DFT results

Calculations on tetragonal F2 P1 Rb5 (space group P4/mmm, No. 123) with PET-MAD-S 1.6 (machine-learned potential) (remark: doubtful: it relaxed to a cell whose proportions differ from the given one's by over 8%) yield an atomic volume of 35.1 A^3/atom.

Calculations on orthorhombic Au1 O2 (space group Cmcm, No. 63) with SevenNet-0 (machine-learned potential) (remark: doubtful: it includes the strain energy of another functional's geometry) yield a ΔE_f of 0.19 eV atom⁻¹.

With PBE, we obtain for hexagonal Br5 Mg4 P1 (space group P-62m, No. 189) a mass per unit volume of 3.010 g/cm3, an average nearest-neighbor distance of 2.580 angstrom, a lattice parameter a of 7.844 angstrom, a lattice constant c of 5.463 angstrom and a mean bond length between the Br site and its 3 nearest neighbours of 2.699 angstrom.

With LAK, we obtain for hcp Ir (-2% (0001) biaxial strain) a N(E) within ~0.2 eV of E_F of 1.123 states/eV per atom, a strain energy E_s of 21.61 meV per atom and a mean in-plane normal stress in the tension-positive convention of -12.07 GPa.

With PBE, we obtain for tetragonal Ge1 Sc2 Te4 (space group I-4m2, No. 119) an atomic volume of 29.4 A^3/atom.

Calculations on tetragonal Hf2 Nb1 O8 Zr1 (space group P-4m2, No. 115) (ε_[110] = -1.5%, uniaxial) with r2SCAN yield a lattice parameter a of 3.550 angstrom, a lattice constant c of 10.33 angstrom, a mass per unit volume of 8.533 g/cm3, an average nearest-neighbor distance of 2.047 angstrom, a shortest Zr–neighbor distance in the first coordination shell of 2.061 angstrom and a maximum distance from Zr to its first-shell neighbors of 2.061 angstrom.

Calculations on orthorhombic S5 Ta2 (space group Cmmm, No. 65) with MS2 (remark: doubtful: it includes the strain energy of another functional's geometry) yield a ΔE_f of -0.60 eV atom⁻¹.

With r2SCAN, we obtain for cubic Ba3 Ge1 Se4 (space group Pm-3m, No. 221) (remark: doubtful: it includes the strain energy of another functional's geometry) a ΔE_f of -1.64 eV atom⁻¹.

Calculations on trigonal Co2 Pd1 Si6 (space group P-3m1, No. 164) with PBE yield a mass per unit volume of 5.221 g/cm3, an average nearest-neighbor distance of 2.311 angstrom, a lattice parameter a of 3.852 angstrom, a lattice constant c of 9.723 angstrom and a mean bond length between the Pd site and its 8 nearest neighbours of 2.493 angstrom.

Calculations on TiRuIrAl (space group P4mm) with MACE-MPA-0 (machine-learned potential) yield an atomic volume of 14.2 A^3/atom.

Calculations on orthorhombic ordered In0.5Ga0.5P0.75Sb0.25 (space group Amm2, No. 38) (ε_[100] = -0.8%, uniaxial) with PBE+D4 yield an atomic volume of 24.7 A^3/atom.

With PBEsol, we obtain for orthorhombic ordered Mg0.4Cd0.6Te (space group Imm2, No. 44) a ΔE_f of -0.55 eV atom⁻¹.

With PET-OMAD-S (machine-learned potential), we obtain for Y2Ga3AlN6 (space group Cm) (remark: without LO-TO splitting) a highest phonon wavenumber at q = 0 (without LO–TO splitting) of 707 cm⁻¹.

With LDA, we obtain for a 2D sheet of ordered MoS0.5Se1.5 (biaxial strain ε_∥ = +2.25%) (remark: doubtful) an ionization energy of 5.39 eV.

Calculations on NaLiH2S2 (space group Pccm) with PBE yield an atomic volume of 19.4 A^3/atom.

With PET-OMAD-S (machine-learned potential), we obtain for a 2D sheet of Ge1 P1 (biaxial strain ε_∥ = +2.25%) a strain energy E_s of 8.852 meV per atom and a mean normal membrane stress (tension positive) of 1.943 N/m.

Calculations on rhombohedral Bi1 Co2 Sb1 Zr2 (space group R3m, No. 160) with PBE yield an electron effective mass of 1.71 m_e.

Calculations on monoclinic Mo3 S6 Se2 V1 (space group Pm, No. 6) with PBE+D3(BJ) yield a ΔE_f of -0.92 eV atom⁻¹.

Calculations on hexagonal Mo1 Se1 Te1 (space group P-6m2, No. 187) with rev-vdW-DF2 (remark: doubtful) yield a reciprocal of the direction-averaged inverse hole effective mass of 0.905 m_e.

With r2SCAN, we obtain for cubic Hf2 K1 La1 O6 (space group Fm-3m, No. 225) (8 GPa) (remark: doubtful: it includes the strain energy of another functional's geometry) a ΔH relative to Amm2 of 91.75 meV per atom.

With r2SCAN, we obtain for VNbO4 (space group P-4m2) (remark: doubtful) a N(E) within ~0.2 eV of E_F of 0.070 states/eV per atom and an electron spin polarization in an energy window around E_F of 72.93 %.

With r2SCAN, we obtain for monoclinic Cd1 Mg1 O3 Zn1 (space group Cm, No. 8) (+1.5% (001) biaxial strain) an atomic volume of 13.4 A^3/atom.

With HSE06, we obtain for TiO2 (space group P42/nmc) a theoretical E_g of 4.06 eV. As measured, TiO2 (anatase, I41/amd) has a band gap of 3.2 eV (bulk).

With PBEsol, we obtain for α-GaN (keeping the AlN lattice) a theoretical E_g (direct) of 2.348 eV. When unstrained GaN (2H, P63mc) is measured, the band gap is 3.39 eV (300 K).

Calculations on TaVCN (space group P3m1) with PBEsol yield a ΔE_f of -0.70 eV atom⁻¹.

Calculations on 1T-TiS2 (-1% (0001) biaxial strain) with r2SCAN+rVV10 yield a lattice strain perpendicular to the (0001) planes of 0.482 %.

Calculations on Sn3SeTe2 (space group P-3m1) (-2.25% biaxial strain in the (0001) plane) with PBEsol yield a strain energy E_s of 7.046 meV per atom and a mean in-plane normal stress in the tension-positive convention of -1.472 GPa.

With r2SCAN, we obtain for trigonal Al1 Ga5 Sb6 (space group P3m1, No. 156) (-1.5% (11-20) biaxial strain) a lattice strain perpendicular to the (11-20) planes of 0.872 %.

With PBE+D3(BJ), we obtain for orthorhombic As1 Ga1 In1 N1 (space group Pmm2, No. 25) an atomic volume of 19.0 A^3/atom.

With CHGNet 0.3.0 (machine-learned potential), we obtain for rhombohedral Br1 N1 Na1 Ti1 (space group R3m, No. 160) (+1% (11-20) biaxial strain) a strain energy E_s of 0.678 meV per atom and a mean in-plane normal stress in the tension-positive convention of 0.910 GPa.

With PET-OMat-S (machine-learned potential), we obtain for CdCrTe2 (space group R3m) (remark: without LO-TO splitting) a highest phonon wavenumber at q = 0 (without LO–TO splitting) of 194 cm⁻¹.

With PBE+U, we obtain for KZnCoF6 (space group C2/m) an atomic volume of 15.5 A^3/atom.